1. HfZr2TiN2 (Pm): SCAN (remark: doubtful: it includes the strain energy of another functional's geometry) formation energy from the elements -1.41 eV per atom
2. tetragonal Au4Ag4Sn (#139): MACE-MPA-0 (machine-learned potential) formation energy from the elements -0.06 eV per atom
3. tetragonal Ni8Al (#139): r2SCAN meta-GGA (remark: doubtful: it includes the strain energy of another functional's geometry) formation energy from the elements -0.17 eV per atom
4. tetragonal Hf2ZrSiO8 (#111): DFT (PBEsol) formation energy from the elements -3.34 eV per atom
5. MgCdHg4Se2Te4 (C2): BEEF-vdW (remark: doubtful: it includes the strain energy of another functional's geometry) formation energy from the elements -0.21 eV per atom
6. tetragonal ordered In0.25Al0.75P (#115): PBEsol+D3 (remark: doubtful: it includes the strain energy of another functional's geometry) formation energy from the elements -0.48 eV per atom
7. orthorhombic V3SnC (#63): PET-OMAD-S (machine-learned potential) formation energy from the elements -0.35 eV per atom
8. orthorhombic Sc2Cu2Al2InSn (#65): DFT-LDA (remark: doubtful: it includes the strain energy of another functional's geometry) formation energy from the elements -0.36 eV per atom
9. tetragonal Ba2SrInO (#123): DFT-LDA formation energy from the elements -1.56 eV per atom
10. Mg4CdHgS6 (P2/m): DFT (PBEsol) formation energy from the elements -1.07 eV per atom
11. Sc4CoAg2Ga (R-3m): r²SCAN+rVV10 formation energy from the elements -0.36 eV per atom
12. MoW3Rh8 (P-1): r2SCAN meta-GGA formation energy from the elements -0.25 eV per atom
13. tetragonal Ti2Pt8Zn3InGa2 (#139): PET-OMat-S (machine-learned potential) formation energy from the elements -0.62 eV per atom
14. tetragonal La2PdAl (#123): HSE06 hybrid DFT (remark: doubtful: it includes the strain energy of another functional's geometry) formation energy from the elements -0.57 eV per atom
15. MgGa2Te4 (I422): SevenNet-l3i5 (machine-learned potential) formation energy from the elements -0.34 eV per atom
16. MnGa2Al6 (P-62m): mBEEF formation energy from the elements -0.06 eV per atom
17. Ag7Ni (C2/m): HSE06 hybrid DFT formation energy from the elements 0.11 eV per atom
18. TiNiAl4 (I212121): HSE06 hybrid DFT (remark: doubtful: it includes the strain energy of another functional's geometry) formation energy from the elements -0.32 eV per atom
19. Zn4Se3S (P-43m): DFT (PBEsol) formation energy from the elements -0.70 eV per atom
20. orthorhombic Li2FeGaF7 (#74): PBE+U formation energy from the elements -2.87 eV per atom
21. orthorhombic WPd3Rh5 (#44): AM05 (remark: doubtful: it includes the strain energy of another functional's geometry) formation energy from the elements -0.08 eV per atom
22. monoclinic Ga2Al3BAs6 (#8): r2SCAN meta-GGA formation energy from the elements -0.38 eV per atom
23. orthorhombic Sc2Ge3 (#71): r2SCAN meta-GGA formation energy from the elements -0.67 eV per atom
24. monoclinic Au8Bi2Sb (#12): DFT (PBEsol) formation energy from the elements 0.04 eV per atom
25. C24Cl16N2 (P21/c): HSE06+D3(BJ) (remark: doubtful: it includes the strain energy of another functional's geometry) formation energy from the elements 0.02 eV per atom
26. cubic RhMgIn3 (#221): OFR2 (remark: doubtful: it includes the strain energy of another functional's geometry) formation energy from the elements -0.04 eV per atom
27. hexagonal FeCo4Pt (#191): r2SCAN meta-GGA formation energy from the elements -0.08 eV per atom
28. orthorhombic IrCu2Al4 (#65): MS2 (remark: doubtful: it includes the strain energy of another functional's geometry) formation energy from the elements -0.47 eV per atom
29. orthorhombic TaAl2 (#62): PET-OMat-S (machine-learned potential) formation energy from the elements -0.27 eV per atom
30. tetragonal Ni2Cu2Al3 (#107): r2SCAN meta-GGA formation energy from the elements -0.42 eV per atom
31. SrPdSb2O6 (R3): vdW-DF2 formation energy from the elements -1.51 eV per atom
32. GeSe3 (P21/m): SOGGA (remark: doubtful: it includes the strain energy of another functional's geometry) formation energy from the elements -0.06 eV per atom